Computed values

| crystal | system | theory | remark | reaction energy (negative = exothermic) [eV] |
|---|---|---|---|---|
| regular Al-O bond near the interface of Al₂O₃ on 4H-SiC(0001) | 1.3 Å into the amorphous Al2O3 from interface 1, the Si face, (0001), of 4H-SiC against Al2O3, total charge 0, reaction: among the atoms of Al-O + HF, a step that breaks O-H and forms O-H | r2SCAN+rVV10 | one path at one site in one model; not checked against measurements | 0.39 |
| an O vacancy near the interface of amorphous Al2O3 on amorphous SiO2 | 5.2 Å into the amorphous Al2O3 from interface 1, total charge 0, reaction: among the atoms of the O vacancy + H2, a step that breaks Al-O, Al-H, Al-H, Al-O, Al-H and Al-O and forms Al-O, Al-O, Al-O and Al-H | r²SCAN | one path at one site in one model; the products have a lower arrangement; the end differs between HSE06 and r2SCAN; not checked against measurements | 0.62 |